Simulation summary

1. Al2CaSiGeO8 (P3): PBEsol calculated band gap 4.19 eV